Computed values

When F incorporated on the O sublattice in Sr2Sb2O2Se3 (C2/m, No. 12) is calculated with r²SCAN with HSE06 band edges (remark: By its imaginary polar vibration the perfect crystal would distort at 0 K, and these numbers are for the undistorted form), the unpaired electrons (charge +1) is 0.00, the unpaired electrons (charge 0) is 1 and the unpaired electrons (charge -1) is 0.00.

We ran r²SCAN with HSE06 band edges on Cu incorporated on the Mg sublattice in MgCN2 (R-3m, No. 166) and found that its unpaired electrons (charge +1) is 2, its unpaired electrons (charge 0) is 1, its unpaired electrons (charge -1) is 0.00 and its unpaired electrons (charge -3) is 0.00.